Simulation summary

Within r²SCAN, a sheet of ZrMoTe4 in Cm, No. 8 (N = 2 layers) (remark: doubtful: the average over energy may be far from the value at the Fermi level itself, and can even change the other way) is found to have a N(E) within ~0.2 eV of EF of 0.523 states/eV per atom.

Ti3Ni in Cmcm, No. 63 was studied in DFT-LDA, where its N(E) within ~0.2 eV of EF equals 1.098 states/eV per atom.

The (11-20) surface plane of V2Mn3CoSi2 in R3m, No. 160 (3.9 Å thick layer) was studied in GGA-PBEsol (remark: doubtful), where its N(E) within ~0.2 eV of EF equals 0.906 states/eV per atom, its spin polarization P close to the Fermi level equals -35.98 % and its maximum site-projected spin moment equals 1.871 Bohr magnetons.

The (001) surface of Ta3Al in Cmcm (4.7 Å film) was studied in GGA-PBEsol, where its N(E) within ~0.2 eV of EF equals 1.209 states/eV per atom.

Within r²SCAN, the (0001) surface plane of Co2CuSn4 in R-3m, No. 166 (8.7 Å thick layer) is found to have a N(E) within ~0.2 eV of EF of 0.546 states/eV per atom.

A (001) film of MgScNi (about 8 Å thick (on the ordered crystal's own axes), with In for the outermost Mg) was studied in r²SCAN, where its N(E) within ~0.2 eV of EF equals 0.555 states/eV per atom.

Within BEEF-vdW, a sheet of HfZrTaSe6 in R3 (2 layers) is found to have a N(E) within ~0.2 eV of EF of 0.427 states/eV per atom.

The (010) surface of Nb2Sn3 in Cmce (10.1 Å film) was studied in HSE03, where its N(E) within ~0.2 eV of EF equals 0.490 states/eV per atom.

Within HSE, the (100) surface plane of YZnSn2 in P4/nmm, No. 129 (6.5 Å thick layer) is found to have a N(E) within ~0.2 eV of EF of 0.494 states/eV per atom.

Within GGA-PBEsol, the (100) surface plane of ScMo5 in C2/m, No. 12 (4.8 Å thick layer) is found to have a N(E) within ~0.2 eV of EF of 1.069 states/eV per atom.

Within DFT-LDA, the (100) surface plane of Pt7AlGe2 in I4/mmm, No. 139 (6.0 Å thick layer) is found to have a N(E) within ~0.2 eV of EF of 0.439 states/eV per atom.

Within DFT-LDA, the (100) surface plane of GaAl2PAs2 in Immm, No. 71 (5.4 Å thick layer) is found to have a N(E) within ~0.2 eV of EF of 0.494 states/eV per atom.

The (100) surface plane of InCu3Au4Sn4 in C2/m, No. 12 (13.2 Å thick layer) was studied in rev-vdW-DF2, where its N(E) within ~0.2 eV of EF equals 0.369 states/eV per atom.

The (10-10) surface plane of MoPt5 in P-62m, No. 189 (4.1 Å thick layer) was studied in r2SCAN+SOC, where its N(E) within ~0.2 eV of EF equals 1.541 states/eV per atom.

The (11-20) surface plane of Ru3Ir2Ni in P3m1, No. 156 (4.0 Å thick layer) was studied in GGA-PBEsol, where its N(E) within ~0.2 eV of EF equals 1.788 states/eV per atom.

The (100) surface plane of SrCu2AsSb in P4/nmm, No. 129 (4.4 Å thick layer) was studied in GGA-PBEsol, where its N(E) within ~0.2 eV of EF equals 0.464 states/eV per atom.

Within r²SCAN, the (11-20) surface plane of 3R-CaGe2 (7.9 Å thick layer) is found to have a N(E) within ~0.2 eV of EF of 0.528 states/eV per atom.

Within HSE, Nb2Pt in I4/mcm is found to have a N(E) within ~0.2 eV of EF of 0.666 states/eV per atom.

The (100) surface plane of Pu2Pd2In in P4/mbm, No. 127 (7.4 Å thick layer) was studied in GGA-PBEsol (remark: not the ground state), where its N(E) within ~0.2 eV of EF equals 3.596 states/eV per atom, its spin polarization P close to the Fermi level equals 81.18 % and its maximum site-projected spin moment equals 5.146 Bohr magnetons.

Within HSE, a (101) film of Mg2Pt4Pd2B (~9 Å slab cut parallel to the {111} planes of the cubic parent structure) (remark: doubtful) is found to have a N(E) within ~0.2 eV of EF of 0.348 states/eV per atom.

The (110) surface plane of Ta2AuAl in P4mm, No. 99 (10.1 Å thick layer) was studied in HSE, where its N(E) within ~0.2 eV of EF equals 0.427 states/eV per atom.

The (101) surface of Au8Al in I4/mmm (14.4 Å film) was studied in GGA-PBEsol, where its N(E) within ~0.2 eV of EF equals 0.369 states/eV per atom.

The (110) surface plane of Heusler TiCo2Al (6.1 Å thick layer) was studied in GGA-PBEsol, where its N(E) within ~0.2 eV of EF equals 0.741 states/eV per atom and its maximum site-projected spin moment equals 0.000 Bohr magnetons.

Within HSEsol, a (101) film of Sr6Sb3O2 (about 15 Å thick (on the ordered crystal's own axes), with S for the outermost O) is found to have a N(E) within ~0.2 eV of EF of 0.453 states/eV per atom.